Computed values

Q: What does HSE06 give for BeTe (F-43m) (-2.25% uniaxial strain along [110], other dimensions held)?
A: The calculated band-gap energy is 2.46 eV.
Experiment gives unstrained BeTe (F-43m) a band gap of 2.8 eV (indirect).

Task: estimate the HSE06 result for RuCo3GeSi3 (#146).
Answer: calculated band-gap energy 0.00 eV

Task: estimate the HSE06 result for AlIrY (#189).
Answer: calculated band-gap energy 0.00 eV

Task: estimate the HSE06 result for CdCaAsH (#186).
Answer: calculated band-gap energy 1.87 eV

Task: estimate the r2SCAN result for alpha-VIr (Cmmm) (-1.2% uniaxial strain along [010]).
Answer: calculated band-gap energy 0.00 eV

Task: estimate the B1WC result for lonsdaleite germanium (strained +3% in shear between [0001] and [11-20]) (remark: doubtful: the gap is so narrow that the bands may be crossed or inverted).
Answer: calculated band-gap energy 0.11 eV

Task: estimate the HSE06 result for HfGeS (#129).
Answer: calculated band-gap energy 0.00 eV

Q: What does HSE06 give for Au6Fr2SeS3 (#8)?
A: The calculated band-gap energy is 2.54 eV.

Task: estimate the r2SCAN+D4 result for AgLa3 (#123) (using the La3Cu cell parameters).
Answer: calculated band-gap energy 0.00 eV

Task: estimate the PBEsol result for MoVP2 (#44).
Answer: calculated band-gap energy 0.00 eV

Task: estimate the HISS+SOC result for In3GaSeS3 (Pm) (-3% biaxial strain in the (001) plane, other dimensions held).
Answer: calculated band-gap energy 2.89 eV

Task: estimate the RS-DDH result for MgCdTe2 (Pm).
Answer: calculated band-gap energy 2.27 eV

Task: estimate the LDA+SOC result for CaLuZn (I4mm) (on the lattice of CaLaZn).
Answer: calculated band-gap energy 0.00 eV

Q: What does WC give for SnTi3 (#221) (+0.5% uniaxial strain parallel to [111])?
A: The calculated band-gap energy is 0.00 eV.

Q: What does HSE06 give for AgWNbTi (#47)?
A: The calculated band-gap energy is 0.00 eV.

Task: estimate the DD-r2SCANH result for CdMgSeTe (#160) (using the MgZnSeTe cell parameters).
Answer: calculated band-gap energy 2.60 eV